Within r2SCAN-D4/SMD//B3LYP-D4 with no outer waters, the aqueous conversion of [Cd(C3H4N2)(OH)(H2O)4]⁺ (octahedral, singlet, ligand bound by 1 ring N, protonated at ring N) to [Cd(C3H4N2)(OH)(H2O)3]⁺ (trigonal bipyramidal, singlet, ligand bound by 1 ring N, protonated at ring N) (balanced by liquid water; ligand, in any protonation state: imidazole) (remark: not checked against measurements) is found to have a standard Gibbs energy change at 25 °C of -0.7 kJ/mol.

the aqueous conversion of [Pb(HO2)(H2O)4]⁺ (roughly square pyramidal, singlet, ligand bound by 1 O, protonated at O) to [Pb(HO2)(H2O)3]⁺ (seesaw, singlet, ligand bound by 1 O, protonated at O) (balanced by liquid water; ligand, in any protonation state: peroxide) was studied in LC-ωPBE-D3(BJ)/SMD//B3LYP-D4 with no outer waters (remark: not checked against measurements), where its standard Gibbs energy change at 25 °C equals -12.8 kJ/mol.

Within LC-ωPBE-D3(BJ)/SMD//B3LYP-D4 with no outer waters, the aqueous conversion of [Cr(OH)2(H2O)3] (square pyramidal, quintet) to [Cr(OH)2(H2O)2] (square planar, quintet) (balanced by liquid water) (remark: not checked against measurements) is found to have a standard Gibbs energy change at 25 °C of -11.9 kJ/mol.

the aqueous conversion of [Ce(SO4)2(H2O)5] (distorted capped square antiprismatic, singlet, ligand bound by 4 sulfuryl O) to [Ce(SO4)2(H2O)6] (capped square antiprismatic, singlet, ligand bound by 3 sulfuryl O) (balanced by liquid water; ligand, in any protonation state: sulfate) was studied in r2SCAN-D4/SMD//B3LYP-D4 with no outer waters (remark: not checked against measurements), where its standard Gibbs energy change at 25 °C equals 3.6 kJ/mol.

Within ωB97M-V/SMD//B3LYP-D4 with no outer waters, the aqueous conversion of [Ti(H3SiO4)(OH)2(H2O)3]⁺ (distorted octahedral, singlet, ligand bound by 1 O, protonated at O ×3) to [Ti(H3SiO4)(OH)2(H2O)2]⁺ (trigonal bipyramidal, singlet, ligand bound by 1 O, protonated at O ×3) (balanced by liquid water; ligand, in any protonation state: silicate) (remark: not checked against measurements) is found to have a standard Gibbs energy change at 25 °C of 20.9 kJ/mol.

the aqueous conversion of [In(C5H7NO4)(H2O)3]⁺ (octahedral, singlet, ligand bound by 1 amine N and 2 carboxyl O) to [In(C5H7NO4)(H2O)4]⁺ (pentagonal bipyramidal, singlet, ligand bound by 1 amine N and 2 carboxyl O) (balanced by liquid water; ligand, in any protonation state: L-glutamate) was studied in ωB97M-V/SMD//B3LYP-D4 with 12 explicit outer waters and a learned potential's vibrations (remark: not checked against measurements; unsure by about 10 kJ/mol), where its standard Gibbs energy change at 25 °C equals 33.0 kJ/mol.

the aqueous conversion of [SiO(C3H4O3)(OH)2]²⁻ (tetrahedral, singlet, ligand bound by 1 alcohol O) to [Si(C3H4O3)(OH)4]²⁻ (trigonal bipyramidal, singlet, ligand bound by 1 alcohol O) (balanced by liquid water; ligand, in any protonation state: L-lactate) was studied in ωB97M-V/SMD//B3LYP-D4 with no outer waters (remark: not checked against measurements), where its standard Gibbs energy change at 25 °C equals 14.4 kJ/mol.

Within ωB97M-V/SMD//B3LYP-D4 with no outer waters, the aqueous conversion of [Al(C4H4O4)(H2O)5]⁺ (octahedral, singlet, ligand bound by 1 carboxyl O) to [Al(C4H4O4)(H2O)4]⁺ (octahedral, singlet, ligand bound by 2 carboxyl O) (balanced by liquid water; ligand, in any protonation state: succinate) (remark: not checked against measurements) is found to have a standard Gibbs energy change at 25 °C of 2.1 kJ/mol.

the aqueous conversion of [Ge(HO2)2(OH)4]²⁻ (octahedral, singlet, ligand bound by 2 O, protonated at O ×2) to [GeO(HO2)2(OH)2]²⁻ (trigonal bipyramidal, singlet, ligand bound by 2 O, protonated at O ×2) (balanced by liquid water; ligand, in any protonation state: peroxide) was studied in r2SCAN-D4/SMD//B3LYP-D4 with no outer waters (remark: not checked against measurements), where its standard Gibbs energy change at 25 °C equals 25.5 kJ/mol.

the aqueous conversion of [Co(OH)2(H2O)4]⁺ (octahedral, singlet) to [Co(OH)2(H2O)4]⁺ (octahedral, quintet) was studied in PBE0-D3(BJ)/SMD//B3LYP-D4 with no outer waters (remark: not checked against measurements), where its standard Gibbs energy change at 25 °C equals -29.4 kJ/mol.

Within PBE0-D3(BJ)/SMD//B3LYP-D4 with no outer waters, the aqueous conversion of [Co(C4H5O6)(H2O)4]⁺ (octahedral, quartet, ligand bound by 1 alcohol OH and 1 carboxyl O, protonated at alcohol O, carboxyl O and coordinated alcohol O) to [Co(C4H5O6)(H2O)5]⁺ (octahedral, quartet, ligand bound by 1 carboxyl O, protonated at alcohol O ×2 and carboxyl O) (balanced by liquid water; ligand, in any protonation state: L-tartrate) (remark: not checked against measurements) is found to have a standard Gibbs energy change at 25 °C of 9.9 kJ/mol.

Within ωB97M-V/SMD//B3LYP-D4 with no outer waters, the aqueous conversion of [In(SO3)(H2O)5]⁺ (pentagonal bipyramidal, singlet, ligand bound by 2 O) to [In(SO3)(H2O)4]⁺ (octahedral, singlet, ligand bound by 2 O) (balanced by liquid water; ligand, in any protonation state: sulfite) (remark: not checked against measurements) is found to have a standard Gibbs energy change at 25 °C of 2.5 kJ/mol.

Within PBE0-D3(BJ)/SMD//B3LYP-D4 with no outer waters, the aqueous conversion of [Co(C2H4NO2)2(H2O)2] (octahedral, quartet, ligand bound by 2 amine N and 2 carboxyl O) to [Co(C2H4NO2)2(H2O)] (trigonal bipyramidal, quartet, ligand bound by 2 amine N and 2 carboxyl O) (balanced by liquid water; ligand, in any protonation state: glycinate) (remark: not checked against measurements) is found to have a standard Gibbs energy change at 25 °C of 1.1 kJ/mol.

the aqueous conversion of [Fe(NO3)(OH)(H2O)4]⁺ (octahedral, sextet, ligand bound by 1 O) to [Fe(NO3)(OH)(H2O)3]⁺ (octahedral, sextet, ligand bound by 2 O) (balanced by liquid water; ligand, in any protonation state: nitrate) was studied in r2SCAN-D4/SMD//B3LYP-D4 with no outer waters (remark: not checked against measurements; a structure keeps a stray imaginary mode), where its standard Gibbs energy change at 25 °C equals -0.1 kJ/mol.

Within r2SCAN-D4/SMD//B3LYP-D4 with no outer waters, the aqueous conversion of [HfCl2(H2O)5]²⁺ (distorted pentagonal bipyramidal, singlet) to [HfCl2(H2O)6]²⁺ (dodecahedral, singlet) (water gained or lost referenced to the liquid) (remark: not checked against measurements) is found to have a standard Gibbs energy change at 25 °C of -1.4 kJ/mol.

the aqueous conversion of [Y(C2H3O2)(H2O)6]²⁺ (dodecahedral, singlet, ligand bound by 2 carboxyl O) to [Y(C2H3O2)(H2O)7]²⁺ (square antiprismatic, singlet, ligand bound by 1 carboxyl O) (balanced by liquid water; ligand, in any protonation state: acetate) was studied in ωB97M-V/SMD//B3LYP-D4 with no outer waters (remark: not checked against measurements), where its standard Gibbs energy change at 25 °C equals 5.1 kJ/mol.

Within ωB97M-V/SMD//B3LYP-D4 with no outer waters, the aqueous conversion of [Fe(C2H3N3)(H2O)5]³⁺ (octahedral, sextet, ligand bound by 1 ring N, protonated at ring N) to [Fe(C2H4N3)(OH)(H2O)4]³⁺ (octahedral, sextet, ligand bound by 1 ring N, protonated at ring N ×2) (balanced by liquid water; ligand, in any protonation state: 1,2,4-triazole) (remark: not checked against measurements) is found to have a standard Gibbs energy change at 25 °C of 10.0 kJ/mol.

Within r2SCAN-D4/SMD//B3LYP-D4 with no outer waters, the aqueous conversion of [Ni(HO2)(H2O)5]⁺ (octahedral, triplet, ligand bound by 1 O, protonated at O) to [Ni(HO2)(H2O)4]⁺ (square pyramidal, triplet, ligand bound by 1 O, protonated at O) (balanced by liquid water; ligand, in any protonation state: peroxide) (remark: not checked against measurements) is found to have a standard Gibbs energy change at 25 °C of 20.4 kJ/mol.

Within PBE0-D3(BJ)/SMD//B3LYP-D4 with no outer waters, the aqueous conversion of [La(C2O4)(H2O)7]⁺ (capped square antiprismatic, singlet, ligand bound by 2 carboxyl O) to [La(C2O4)(H2O)8]⁺ (tricapped trigonal prismatic, singlet, ligand bound by 1 carboxyl O) (balanced by liquid water; ligand, in any protonation state: oxalate) (remark: not checked against measurements) is found to have a standard Gibbs energy change at 25 °C of 27.6 kJ/mol.

the aqueous conversion of [Sn(H2PO4)(H2O)4]⁺ (roughly square pyramidal, singlet, ligand bound by 1 phosphoryl O, protonated at phosphoryl O ×2) to [Sn(H2PO4)(H2O)2]⁺ (trigonal pyramidal, singlet, ligand bound by 1 phosphoryl O, protonated at phosphoryl O ×2) (balanced by liquid water; ligand, in any protonation state: phosphate) was studied in r2SCAN-D4/SMD//B3LYP-D4 with no outer waters (remark: not checked against measurements), where its standard Gibbs energy change at 25 °C equals 16.0 kJ/mol.

the aqueous conversion of [Ru(C2H7NO)(H2O)4]²⁺ (octahedral, singlet, ligand bound by 1 alcohol OH and 1 amine N, protonated at coordinated alcohol O) to [Ru(C2H7NO)(H2O)5]²⁺ (octahedral, singlet, ligand bound by 1 amine N, protonated at alcohol O) (balanced by liquid water; ligand, in any protonation state: ethanolamine) was studied in LC-ωPBE-D3(BJ)/SMD//B3LYP-D4 with no outer waters (remark: not checked against measurements), where its standard Gibbs energy change at 25 °C equals 22.7 kJ/mol.

Within ωB97M-V/SMD//B3LYP-D4 with no outer waters, the aqueous conversion of [ZrCl(OH)4(H2O)]⁻ (distorted octahedral, singlet) to [ZrCl(OH)4]⁻ (trigonal bipyramidal, singlet) (water gained or lost referenced to the liquid) (remark: not checked against measurements) is found to have a standard Gibbs energy change at 25 °C of 2.9 kJ/mol.

Within PBE0-D3(BJ)/SMD//B3LYP-D4 with no outer waters, the aqueous conversion of [Zn(S2O3)(H2O)5] (octahedral, singlet, ligand bound by 1 S) to [Zn(S2O3)(H2O)4] (trigonal bipyramidal, singlet, ligand bound by 1 S) (balanced by liquid water; ligand, in any protonation state: thiosulfate) (remark: not checked against measurements) is found to have a standard Gibbs energy change at 25 °C of -2.7 kJ/mol.

the aqueous conversion of [Ga(C2H8N2)(OH)(H2O)3]²⁺ (octahedral, singlet, ligand bound by 2 amine N) to [Ga(C2H9N2)(OH)2(H2O)2]²⁺ (trigonal bipyramidal, singlet, ligand bound by 1 amine N, protonated at amine N) (balanced by liquid water; ligand, in any protonation state: ethylenediamine) was studied in ωB97M-V/SMD//B3LYP-D4 with 12 explicit outer waters and a learned potential's vibrations (remark: not checked against measurements; unsure by about 10 kJ/mol), where its standard Gibbs energy change at 25 °C equals 32.0 kJ/mol.

Within ωB97M-V/SMD//B3LYP-D4 with no outer waters, the aqueous conversion of [CeF(OH)(H2O)5]⁺ (distorted capped trigonal prismatic, doublet) to [CeF(OH)(H2O)4]⁺ (octahedral, doublet) (water gained or lost referenced to the liquid) (remark: not checked against measurements) is found to have a standard Gibbs energy change at 25 °C of -7.2 kJ/mol.

Within r2SCAN-D4/SMD//B3LYP-D4 with no outer waters, the aqueous conversion of [Sr(C2H4NO2)(H2O)7]⁺ (dodecahedral, singlet, ligand bound by 1 carboxyl O) to [Sr(C2H4NO2)(H2O)6]⁺ (square antiprismatic, singlet, ligand bound by 1 amine N and 1 carboxyl O) (balanced by liquid water; ligand, in any protonation state: glycinate) (remark: not checked against measurements) is found to have a standard Gibbs energy change at 25 °C of 12.3 kJ/mol.

Within PBE0-D3(BJ)/SMD//B3LYP-D4 with no outer waters, the aqueous conversion of [Co(NH2OH)2(H2O)4]²⁺ (octahedral, quartet, ligand bound by 1 O on N and 1 amine N, protonated at O on N and amine N) to [Co(NH2OH)2(H2O)3]²⁺ (square pyramidal, quartet, ligand bound by 1 O on N and 1 amine N, protonated at O on N and amine N) (balanced by liquid water; ligand, in any protonation state: hydroxylamine) (remark: not checked against measurements) is found to have a standard Gibbs energy change at 25 °C of 22.5 kJ/mol.

Within LC-ωPBE-D3(BJ)/SMD//B3LYP-D4 with no outer waters, the aqueous conversion of [Ga(NH2OH)(OH)(H2O)4]²⁺ (octahedral, singlet, ligand bound by 1 O on N, protonated at amine N) to [Ga(NH2OH)(OH)(H2O)3]²⁺ (trigonal bipyramidal, singlet, ligand bound by 1 O on N, protonated at amine N) (balanced by liquid water; ligand, in any protonation state: hydroxylamine) (remark: not checked against measurements) is found to have a standard Gibbs energy change at 25 °C of 19.0 kJ/mol.

the aqueous conversion of [Ba(HO2)(OH)(H2O)5] (capped octahedral, singlet, ligand bound by 1 O, protonated at O) to [Ba(HO2)(OH)(H2O)7] (capped square antiprismatic, singlet, ligand bound by 1 O, protonated at O) (balanced by liquid water; ligand, in any protonation state: peroxide) was studied in ωB97M-V/SMD//B3LYP-D4 with 12 explicit outer waters and a learned potential's vibrations (remark: not checked against measurements; unsure by about 10 kJ/mol), where its standard Gibbs energy change at 25 °C equals 14.0 kJ/mol.

Within ωB97M-V/SMD//B3LYP-D4 with 12 explicit outer waters and a learned potential's vibrations, the aqueous conversion of [CeF5(H2O)2]⁻ (pentagonal bipyramidal, singlet) to [CeF5(H2O)3]⁻ (dodecahedral, singlet) (water gained or lost referenced to the liquid) (remark: not checked against measurements; unsure by about 10 kJ/mol) is found to have a standard Gibbs energy change at 25 °C of 11.0 kJ/mol.

Within ωB97M-V/SMD//B3LYP-D4 with no outer waters, the aqueous conversion of [WO2(HPO4)(H2PO4)(OH)(H2O)]²⁻ (distorted octahedral, singlet, ligand bound by 2 phosphoryl O, protonated at phosphoryl O ×3) to [WO2(H2PO4)(PO4)(H2O)]²⁻ (octahedral, singlet, ligand bound by 3 phosphoryl O, protonated at phosphoryl O ×2) (balanced by liquid water; ligand, in any protonation state: phosphate) (remark: not checked against measurements) is found to have a standard Gibbs energy change at 25 °C of 16.1 kJ/mol.

the aqueous conversion of [SiO(H2SiO4)(H3SiO4)(OH)]²⁻ (tetrahedral, singlet, ligand bound by 2 O, protonated at O ×5) to [Si(H2SiO4)(H3SiO4)(OH)3]²⁻ (trigonal bipyramidal, singlet, ligand bound by 2 O, protonated at O ×5) (balanced by liquid water; ligand, in any protonation state: silicate) was studied in PBE0-D3(BJ)/SMD//B3LYP-D4 with no outer waters (remark: not checked against measurements), where its standard Gibbs energy change at 25 °C equals 32.8 kJ/mol.